Al vacancy near the interface of pseudomorphic Al0.25Ga0.75N on GaN(0001), 1.6 Å deep on the Al0.25Ga0.75N side of interface 1 with Ga-polar (0001) GaN, 4 N neighbours
functional: TASK
remark: one site in one model; the defect moves or rebonds away from this site; the same calculation in HSE06 missed its lab check
E(+3/0) − E_V, with E_V of GaN: 0.15 eV

interstitial H near the interface of SiO2 on GaN(1-100), 3.3 Å into the amorphous SiO2 from interface 1, bonded to 1 O at charge +1, bonded to 1 Si at charge -1
functional: TASK
remark: one site in one model; one charge is only metastable; its depth differs with its charge; the same calculation in HSE06 missed its lab check
E(+1/0) − E_V, with E_V of GaN: 4.51 eV

N-vacancy defect near the interface between HfO2 and GaN(0001), 4.1 Å inside GaN from its Ga-polar (0001) interface with HfO2 (interface 1), bonded to 4 Ga
functional: HISS
remark: one site in one model; the same calculation in HSE06 missed its lab check
E(+3/+1) − E_V, with E_V of GaN: 0.98 eV
E(+1/-1) − E_V, with E_V of GaN: 3.56 eV

C_Ga near the Al2O3/GaN(0001) interface, depth 3.3 Å in the GaN, Ga-polar (0001) face against Al2O3, interface 1
functional: TASK
remark: one site in one model; the same calculation in HSE06 missed its lab check
E(+1/-1) − E_V, with E_V of GaN: 2.86 eV

N vacancy near the Si3N4/polar-GaN interfaces, 6.0 Å into the GaN from interface 2 (N-face (000-1) GaN against Si3N4), site bonded to 4 Ga
functional: HSE06
remark: one site in one model; a metastable level; this method missed its lab check
E(+3/+2) − E_V, with E_V of GaN: 0.47 eV
thermodynamic transition level (+3/+2), energy below the conduction band edge of GaN: 2.74 eV
(+3/+2) charge transition level above the a-Si3N4 VBM: 0.23 eV
E_c − E(+3/+2), amorphous Si3N4: 4.22 eV
E(+2/+1) − E_V, with E_V of GaN: 0.41 eV
thermodynamic transition level (+2/+1), energy below the conduction band edge of GaN: 2.80 eV

interstitial hydrogen close to the interface between pseudomorphic Al0.5Ga0.5N and GaN(0001), 2.6 Å into the Al0.5Ga0.5N from interface 2, the N face, (000-1), of GaN against Al0.5Ga0.5N, bonded to 1 Ga + 1 N at charge +1, bonded to 1 Al + 2 Ga at charge -1
functional: HSE06
remark: one site in one model; one charge is only metastable; this method missed its lab check
E(+1/0) − E_V, with E_V of GaN: 3.58 eV
thermodynamic transition level (+1/0), energy below the conduction band edge of GaN: -0.37 eV
E(+1/0) − E_V, with E_V of Al0.5Ga0.5N: 3.97 eV
thermodynamic transition level (+1/0), energy below the conduction band edge of Al0.5Ga0.5N: 0.17 eV

interstitial O near the interface of Al2SiO5 on GaN(0001), 0.4 Å into the amorphous Al2SiO5 from interface 2, the N face, (000-1), of GaN against Al2SiO5, bonded to 1 H + 1 N at charge 0, bonded to 2 Al at charge -2
functional: r²SCAN
remark: one site in one model; includes a wider rearrangement of the stack; the defect moves or rebonds away from this site; the same calculation in HSE06 missed its lab check
E(0/-2) − E_V, with E_V of GaN: 0.03 eV